r2SCAN run on ordered Sn0.5Si0.5O2 (C222_1), neutral point defect Cu(i), 24-atom host supercell finished: displacement d_max of the most displaced host atom = 0.197 Å
PBE run on NbW2Mo2 (Cm) finished: cell length a = 13.16 Å, lattice parameter b = 4.518 Å, c-axis lattice parameter = 2.767 Å, ρ_calc = 13.31 g/cm3, average nearest-neighbor distance ⟨d_NN⟩ = 2.736 Å, β (conventional cell) = 98.01 degrees
PBEsol run on ScZnAlO4 (R3m), neutral O vacancy (next to 1 Al and 3 Sc), under -3% of biaxial strain in the (0001) plane (on the ordered crystal's own axes), 28-atom cell, from the pure elements finished: formation enthalpy = 6.74 eV
PET-OMat-S (machine-learned potential) run on AuCuSb2(10-10) surface (P-3m1), 11.1 Å thick layer finished: surface energy = 0.34 J/m^2
PBEsol run on millerite (NiS) (R3m), Cu substituting for Ni, 16.7% Cu finished: density of electronic states g(E) within roughly 0.4 eV on either side of the Fermi level = 0.581 states/eV per atom
RPBE run on fcc La(1 1 1) surface, 11.8 Å thick layer finished: density of electronic states g(E) within roughly 0.2 eV on either side of the Fermi level = 1.615 states/eV per atom
optB88-vdW run on TaSe2 (P6_3/mmc), 2D form, 3 ML finished: density of electronic states g(E) within roughly 0.2 eV on either side of the Fermi level = 0.830 states/eV per atom
PBEsol run on ordered In0.6Al0.4As (R3m), point defect Hg(In) (site 2 of 3), substitution level 1/12 (remark: doubtful: the moment doesn't fit the electron count, so bands are partly filled on this k-mesh) finished: calculated ε(lowest unoccupied) − ε(highest occupied) = 0.000 eV
HSE06@PBE run on tetragonal ZrOS (P4/nmm), (100) surface, 7.2 Å film finished: calculated E_g (direct) = 2.978 eV
optB88-vdW run on bcc Fe(0 0 1) surface, 8.4 Å thick layer (remark: doubtful: it includes the strain energy of another functional's geometry) finished: surface energy = 2.84 J/m^2; vs experimental value: Fe (Im-3m): mean surface energy 2.1 J/m² (generally measured just below the melting point)
PBEsol run on 3R-CuYO2(11-20) surface, 5.3 Å thick layer finished: surface energy = 1.13 J/m^2
LAK run on MgPbSeTe (R3m), neutral point defect Cu(i), 28-atom host supercell (remark: doubtful) finished: net μ_spin per cell = 0.250 μ_B, maximum atom-resolved spin moment = 0.013 μ_B
PBE run on TiGeSi2N4O2 (P1) (remark: doubtful: it includes the strain energy of another functional's geometry) finished: formation energy referenced to the Cm phases of GeSiN2O and TiSiN2O = 18.89 meV/atom
PBE+D3 run on Ga2AlP3(1 0 0) surface (I-4m2), 5.8 Å thick layer (remark: doubtful: it includes the strain energy of another functional's geometry) finished: surface energy = 1.04 J/m^2
PET-OMat-S (machine-learned potential) run on LiFeSSe (P3m1) finished: arithmetic mean of the Voigt and Reuss shear moduli = 5.70 GPa, E_VRH = 16.01 GPa, elastic modulus C11 = 34.23 GPa, elastic modulus C12 = 26.85 GPa, elastic modulus C13 = 20.82 GPa, elastic modulus C33 = 49.83 GPa
LDA run on BiSb3Te6 (Pm), 2D form, 2 ML finished: E_vac − E_CBM = 4.58 eV
optB88-vdW run on ordered Sn0.5Ge0.5O2(1 0 0) surface (P-42_1m), 4.6 Å thick layer finished: ionization potential = 8.28 eV
LDA run on BiSbSeTe2 (P1), point defect Pb(Bi) (next to 1 Se and 5 Te), substitution level 1/6 finished: calculated ε(lowest unoccupied) − ε(highest occupied) = 0.000 eV
PBEsol run on Hg3Te2Br2 (I2_13), neutral point defect Br(Te), 28-atom host supercell finished: average nearest-neighbor outward relaxation at the defect site = 0.252 Å, displacement d_max of the most displaced host atom = 0.489 Å
optB86b-vdW run on Zr3TaSe8 (P2/m), 2D form, 1-layer (remark: doubtful: it includes the strain energy of another functional's geometry) finished: E_f = -1.11 eV per atom
vdW-DF run on InTe (R3m), sheet, 2 layers finished: cleavage energy E_cl = 0.22 J/m^2
PBE+D3 run on SnS2(1 1 0) surface (I-42d), 8.7 Å thick layer (remark: doubtful: it includes the strain energy of another functional's geometry) finished: surface energy = 0.69 J/m^2
HSE03 run on HfPtS2Se2 (Pm) finished: calculated largest eigenvalue gap in the neighborhood of the Fermi level = 1.121 eV, calculated ε(lowest unoccupied) − ε(highest occupied) = 1.121 eV
SevenNet-0 (machine-learned potential) run on ordered Cs0.5Rb0.5O (Imm2) (remark: without LO-TO splitting) finished: top zone-centre optical mode = 891 cm^-1
PBE run on MgLiSn(1 1 0) surface (F-43m), 9.0 Å thick layer finished: density of electronic states g(E) within roughly 0.2 eV on either side of the Fermi level = 0.578 states/eV per atom
PET-OMat-S (machine-learned potential) run on FePtSi4 (R-3m) finished: E_f = -0.41 eV per atom
PBEsol run on Na2Sb2TeSe3 (Pm) finished: ρ_calc = 5.090 g/cm3, average nearest-neighbor distance ⟨d_NN⟩ = 2.903 Å, cell length a = 7.193 Å, lattice parameter b = 4.160 Å, c-axis lattice parameter = 7.525 Å, β (conventional cell) = 108.6 degrees
r2SCAN run on Co3NiSiGe (Pm) finished: density of electronic states g(E) within roughly 0.4 eV on either side of the Fermi level = 0.578 states/eV per atom, electron spin polarization in an energy window around E_F = -33.30 %, maximum atom-resolved spin moment = 1.245 μ_B
optB88-vdW run on Hf2SnS6 (C2/m) finished: harmonic average of the effective mass of holes over crystal directions = 0.640 m₀, arithmetic mean of the Voigt and Reuss shear moduli = 22.83 GPa, E_VRH = 57.05 GPa, Hill-averaged Poisson ratio = 0.249
r2SCAN run on Ge7Si (R3m), neutral Ge vacancy (site 2 of 7), 32-atom cell, Ge-rich (remark: doubtful) finished: formation enthalpy = 2.60 eV
HSE06 run on tetragonal zircon BiVO4(1 1 0) surface, 5.2 Å thick layer finished: calculated E_g (direct) = 4.751 eV
PET-OMAD-S+D3(BJ) (machine-learned potential) run on GaAlNP(11-20) surface (P3m1), 6.9 Å thick layer finished: surface energy = 0.83 J/m^2